Computed values

We ran RPBE//rev-vdW-DF2 on the reaction AlH(N(CH3)2)* → Al(N(CH3)2)* + H* on Al-terminated γ-TiAl(110) (remark: this method puts whole depositions too far uphill) and found that its energy of reaction with all species adsorbed separately is 0.01 eV.

When the dissociation of adsorbed MoOF$_4$ into adsorbed MoF$_4$ and O on Mo(110) is calculated with rev-vdW-DF2 (remark: this method missed its lab check; the barrier may be too low, as DFT didn't follow the whole path; it probably has a faster way to split), the E$_a$ from the adsorbed reactant is 0.13 eV and the apparent activation energy relative to the gas-phase reactant is -3.48 eV.

We ran transition-state theory on rev-vdW-DF2//r2SCAN+rVV10 on the reaction RuCpEt(CO)2 → Ru(C5H5)Et(CO)* + CO (RuCpEt(CO)2 = dicarbonyl(cyclopentadienyl)(ethyl)ruthenium) at a full inhibitor layer of (dimethylamino)trimethylsilane (bound by SiMe3(NMe2) + H* → SiC3H9* + C2H7N; 2.8 per nm²) on a-SiO$_2$ with an OH site density of 4.1 sites/nm² (at a gas pressure of 10 Pa, in a 1.45 nm² simulation cell) (remark: not checked against measurements; from a constrained structure, not a true saddle; one patch of a glass that a learned potential made; the slab has a lower form; with estimated vibrations) and found that its log10 of the rate constant from the adsorbed state in s⁻¹ at 250 °C is -33.0.

When gaseous MoOI2 (name: diiodooxomolybdenum) is calculated with r2SCAN-D4//ωB97X-D3(BJ) (remark: not checked against measurements; probably a little low, as the bonds to iodine come out too short), the vertical electron affinity (VEA) is 1.96 eV and the VDE (anion) is 2.08 eV.

We ran r2SCAN+rVV10 on the ligand transfer Cl* + Sn(acac)2 → acac* + SnCl(acac), which hands acac to a top Hf atom (originally bonded to 4 O and 3 Cl) on chlorinated monoclinic HfO2(-111), with 9.2 Cl per nm² (1.31 nm² cell) (remark: not checked against measurements; a far lower form of the product probably exists; includes the strain of a crowded layer) and found that its energy of reaction between the separated reactants and the separated products is -0.20 eV, its energy of reaction from the isolated reactants to the adsorbed products, without desorption is -0.90 eV and its desorption energy of the gaseous reaction product is 0.70 eV.

We ran DD-PBE0 on HSE06 geometries on Fe on Si's site in diamond cubic Si (Fd-3m) (charge +1, spin 3/2, about Cs symmetry) (remark: not fully relaxed; may be spin-contaminated; not a gapped ground state in this method; sensitive to the k-mesh) and found that its total net spin on iron atoms is 2.62 electrons and its total net spin on silicon atoms is 0.38 electrons.

When an O atom (of a hydroxyl; neighbours Ga at 1.96 Å (which has 4 O), Zn at 2.03 Å (4 O), In at 2.48 Å (5 O); H at 0.983 Å; 0.98 Å from the defect) at interstitial H (charge -1; as a hydroxyl; nearest metals Zn at 2.3 Å, Ga at 2.4 Å, Zn at 2.6 Å, Ga at 2.7 Å and Zn at 2.7 Å) in InGaZnO$_4$ in the amorphous phase is calculated with LAK on r2SCAN geometries (remark: such values missed their lab check; a learned potential made the glass; the structure isn't a minimum in HSE06; it may ionize in a larger cell; metals trap two of the electrons, and in HSE06 such forms are almost never as stable as charge +1; includes a lasting rearrangement of the glass), the C_Q(¹⁷O) is -5.41 MHz and the EFG tensor asymmetry is 0.31.

We ran r2SCAN-D4//ωB97X-D3(BJ) on the gas-phase dissociative electron attachment e⁻ + AlMe3(thf) → AlMe2(thf)⁻ (as loosely held pieces) + CH3 (thf: tetrahydrofuran) (remark: not checked against measurements) and found that its E$_{th}$ (thermochemical, 0 K) is 3.25 eV.

When near-surface H out-diffusion in Ru(0001) (the most weakly bound atom of an adsorbed layer of 10.5 H atoms/nm² (6 per cell), with the others left on the surface, from its most stable site up to 2.15 Å deep to that on the surface, no tunneling) is calculated with BEEF-vdW + harmonic transition-state theory on rescaled rev-vdW-DF2 geometries and vibrations (remark: not checked against measurements; rough, as the saddle is mainly a motion of other atoms; the saddle leads to a state with another adatom moved), the log₁₀ k (T = 200 °C, k in s⁻¹) is 12.8, the log₁₀ k (T = 300 °C, k in s⁻¹) is 12.9 and the log₁₀ k (T = 400 °C, k in s⁻¹) is 13.0.

We ran r2SCAN on HSE06 geometries on a Zn dopant on a Si site in 4H-SiC (4H polytype, charge -1, spin 1/2, on the hexagonal site of Si, about Cs symmetry, nucleus: C with 4 Si at 1.88 to 1.89 Å, 2.94 Å from the atom with the most spin) (remark: in a test radical the isotropic part was over 25% off the all-electron value) and found that its ¹³C isotropic hyperfine parameter a$_{iso}$ is 11.7 MHz and its dipolar ¹³C hyperfine coupling constant T (A∥ = a$_{iso}$ + 2T) is 4.13 MHz.

We ran DD-r2SCAN on N on O's site next to interstitial H in α-Al2O3 (R-3c) (in its lowest form at each charge) (remark: the pair may not be bound; not checked against measurements) and found that its charge-state -2 relaxation volume, Fermi level pinned to the valence band edge is 9.1 Å^3, its Ω$_{rel}$ for q = -2 with E$_F$ at the conduction-band minimum is -7.0 Å^3, its dE_f/dε_∥ ((001) biaxial strain, tension positive, charge state -2, E$_F$ = E$_{VBM}$) is -587 meV/%, its strain sensitivity of the defect formation energy under [100] uniaxial tensile stress, signed minimum over orientations (q = -2, Fermi level at VBM) is -229 meV/% and its max ∂E$_{form}$/∂ε for [100] uniaxial stress, tension positive, maximum taken over orientations, charge state q = -2, ε$_F$ = VBM is -184 meV/%.

We ran r2SCAN+rVV10 on a neutral Sb atom on Ge's site in Ge(001)-2x1:H (surface supercell of 1.28 nm²) and found that its average length of the bonds to the host lattice formed by antimony in the topmost atomic plane is 2.65 Å, its average bond length between Sb in the second atomic layer and its host neighbors is 2.65 Å, its mean length of the Sb atom's bonds to the host (in the third atomic layer (between the dimer rows)) is 2.66 Å, its mean length of the Sb atom's bonds to the host (in the third atomic layer (under a dimer row)) is 2.62 Å, its mean length of the Sb atom's bonds to the host (in the fourth atomic layer (between the dimer rows)) is 2.65 Å and its mean length of the Sb atom's bonds to the host (in the fourth atomic layer (under a dimer row)) is 2.60 Å.

When Mo(CO)6 adsorbed on amorphous MoO3 with 4.1 OH per nm² (a model of molybdenum's native oxide) (1.46 nm² cell) is calculated with rev-vdW-DF2//r2SCAN+rVV10 (remark: not checked against measurements; one patch of a glass that a learned potential made), the ΔE$_{ads}$ for the molecularly adsorbed state (negative = stable) is -0.61 eV.

We ran DFT-r2SCAN on Ge-doped polar orthorhombic Hf$_{0.5}$Zr$_{0.5}$O$_2$ (Pca2₁) with Ge on 6.25% of cation sites (epitaxially strained to the (111) plane of the polar phase at 0% biaxial strain, in its own lowest-energy orientation, single Hf$_{15}$Zr$_{15}$Ge$_2$O$_{64}$ SQS) (remark: not checked against measurements) and found that its calculated bandgap energy (counting any defect levels) is 4.45 eV.

When an isolated pair of neutral B and P atoms (lowest electronic state found, classical scattering by the repulsive part of the potential, by centre-of-mass energy) is calculated with scalar-relativistic r2SCAN (remark: not checked against measurements), the momentum-transfer cross section at 100 eV is 1.77 Å², the momentum-transfer cross section at 300 eV is 0.859 Å², the momentum-transfer cross section at 1000 eV is 0.348 Å² and the momentum-transfer cross section at 3000 eV is 0.122 Å².

When the reaction [C4H9S]* + MoOCl4 → Cl* + [C4H9S]MoOCl3 at a full inhibitor layer of butanethiol (bound by BuSH → C4H9S* + ½ H2; 5.6 per nm²) on pristine (100) surface of TiN (at a gas pressure of 10 Pa, in a 1.78 nm² simulation cell) is calculated with transition-state theory on r2SCAN+rVV10 (remark: not checked against measurements; from a constrained structure, not a true saddle; the products lie above the transition state; the reference layer relaxed to a lower form; the top may be a constrained point on the way into the layer; with estimated vibrations), the log10 of the probability of reaction per gas-surface collision at 400 °C is -11.3.

We ran DFT-HSE06 on O vacancy near the amorphous Al$_2$O$_3$/amorphous SiO$_2$ interface (at a depth of 5.9 Å in amorphous SiO$_2$ from interface 1, 2-fold coordinated by Si) (remark: one site in one model) and found that its net spin polarization N↑ − N↓ in charge state 0 is 0.00 Bohr magnetons and its shortest Si-Si distance across the vacancy in charge state 0 is 2.81 Å.

When an isolated system of one neutral phosphorus atom and one neutral antimony atom (lowest-energy state found, with respect to the isolated atoms) is calculated with scalar-relativistic PBE0 (remark: not checked against measurements; the basis may hold a barely bound electron too tightly), the pair potential V(r) at r = 0.4 Å is 2632.3 eV.

When the reaction O-H* + Ru(EtCp)(dmpd) → O-Ru(EtCp)* + Hdmpd (Ru(EtCp)(dmpd) = (2,4-dimethylpentadienyl)(ethylcyclopentadienyl)ruthenium) on beta-Si$_3$N$_4$ (0001) with 6.0 OH and 6.0 NH groups per nm² (supercell area of 1.50 nm²) is calculated with r2SCAN+rVV10 (remark: the slab has a lower form), the r(Ru–O) for the bond formed, product structure is 1.91 Å.

We ran DFT (LDA) on wurtzite AlN with Li on 8.33% of the cation sites and Hf on 16.7% of the cation sites (stress-free, one quasi-random Al36Hf8Li4N48 cell) (remark: the same calculation in r2SCAN+rVV10 missed its lab check) and found that its optical dielectric constant normal to the c-axis is 5.14 and its electronic dielectric constant along [0001] is 5.42.

We ran ωB97M-V//ωB97X-D3(BJ) on the ligand-exchange pathway from MoOCl$_4$ + AlI$_3$ to MoOCl$_3$I + AlClI$_2$ in the gas phase (remark: not checked against measurements; the saddle lies below the separated products; part of the path wasn't followed, so the barrier may be higher) and found that its enthalpy of the singlet transition state relative to the separated reactants at 298 K is -40.2 kJ mol⁻¹.

We ran transition-state theory on r2SCAN+rVV10 on the reaction [C2H5O]* + Hf(NMe2)4 → NMe2* + [C2H5O]Hf(NMe2)3 (Hf(NMe2)4 = tetrakis(dimethylamido)hafnium) at a full inhibitor layer of ethanol (bound by EtOH → C2H5O* + ½ H2; 6.7 per nm²), less one molecule per cell, on clean W(110) surface (at a gas pressure of 10 Pa, in a 1.48 nm² simulation cell) (remark: not checked against measurements; from a constrained structure, not a true saddle; the reference layer relaxed to a lower form; with estimated vibrations) and found that its log10 of the first-order pre-exponential factor for reaction of the adsorbed species in s⁻¹ at 250 °C is 8.5 and its log10 of the rate constant from the adsorbed state in s⁻¹ at 250 °C is -21.7.

When a vacant Zr site in monoclinic ZrO$_2$ (charge -3, spin 1/2, about C1 symmetry, nucleus: Zr with 7 O at 2.07 to 2.25 Å, 3.2 Å from the atom with the most spin) is calculated with DD-PBE0 on HSE06 geometries (remark: this charge is never the stable one; the isotropic part lacks core polarization), the ⁹¹Zr anisotropic hyperfine coupling constant b (A∥ = a + 2b) is -0.08 MHz.

We ran r2SCAN+rVV10 on Si-doped Pbcn HfO$_2$ (6.25 cat.% Si) (epitaxially strained to the (111) plane of the polar phase at +2% biaxial strain, in its own lowest-energy orientation, single Hf$_{30}$Si$_2$O$_{64}$ SQS) and found that its effective CN of Si is 5.4, its mean bond length around Si is 1.798 Å, its effective CN of Hf is 5.8, its mean bond length around Hf is 2.085 Å, its effective CN of O is 2.8 and its mean bond length around O is 2.052 Å.

When Al occupying Si sites at the (211) twin boundary of C11b MoSi$_2$ (one segregated atom for every 0.85 nm² of boundary) is calculated with RPBE (remark: not checked against measurements), the segregation energy at the most stable site, relative to a substitutional site in bulk MoSi$_2$ (negative = favorable segregation) is -0.58 eV.

We ran DFT-r2SCAN on an extra Ca atom in hydrogenated amorphous silicon carbonitride (SiCN:H) with 39% H (charge 0, mean over cells) (remark: the glass is a bond-switching model) and found that its Bader charge on the calcium (Ca) atom before migration is 1.53 e, its total spin magnetic moment at the initial NEB endpoint is 0 Bohr magnetons, its nearest-neighbor distance of Ca in the initial state of migration is 2.25 Å and its elastic strain energy of the glass network at the start of migration is 4.55 eV.

When the reaction Me-amd* → CH3NC(CH3)NCH2* + H* on Ni(111) (Me-amd: N,N'-dimethylacetamidinate) is calculated with RPBE//rev-vdW-DF2 (remark: not checked against measurements), the energy of reaction with all species adsorbed separately is -0.04 eV.

We ran transition-state theory on PBE0-D3(BJ) on the gas-phase reaction SnEt4 + H2O → SnEt3(OH) + C2H6 (remark: not checked against measurements; the barrier from the reactants' complex may be much higher) and found that its base-10 logarithm of the per-molecule reaction rate in s⁻¹ at 200 °C and p(co-reactant) = 100 Pa is -12.1, its base-10 logarithm of the per-molecule reaction rate in s⁻¹ at 300 °C and p(co-reactant) = 100 Pa is -9.5 and its base-10 logarithm of the per-molecule reaction rate in s⁻¹ at 400 °C and p(co-reactant) = 100 Pa is -7.7.

We ran scalar-relativistic r2SCAN on an isolated system of one neutral argon atom and one neutral gallium atom (spin treatment: unrestricted, state: lowest found) and found that its S² expectation value at an internuclear distance of 1.1 Å is 0.76, its S² expectation value at an internuclear distance of 1.2 Å is 0.76, its S² expectation value at an internuclear distance of 1.3 Å is 0.76, its S² expectation value at an internuclear distance of 1.4 Å is 0.76, its S² expectation value at an internuclear distance of 1.5 Å is 0.76 and its S² expectation value at an internuclear distance of 1.6 Å is 0.76.

We ran r2SCAN ΔSCF on r2SCAN+rVV10 geometries on a C atom (bonded to 2 N, and to Cu of the surface) of intact adsorbed 1,3-dimethylimidazol-2-ylidene on clean Cu(111) surface (coverage 1.14 × 10¹⁴ cm⁻²) (remark: its lab check passed, but had no case like this) and found that its C 1s core-level binding energy (CLBE, Fermi-level reference, aligned to one measured peak) is 285.74 eV.

When a short-circuited VN(111)/HfO$_2$(001)/VN(111) capacitor with a polar Pca2_1 film and V-terminated electrodes (8 cation layers thick, VN (NaCl structure) strained to the film's in-plane lattice, single-domain state, abrupt interfaces, polarization zero at cubic fluorite) is calculated with PBEsol on r2SCAN+rVV10 geometries (remark: the same calculation in HSE06 missed its lab check), the electron injection barrier at the electrode from which the polarization points away is 1.29 eV, the electron Schottky barrier height with polarization pointing toward the interface is 1.61 eV, the p-type Schottky barrier with polarisation pointing away from the interface is 3.12 eV and the Φ$_p$ (P pointing toward the interface) is 2.80 eV.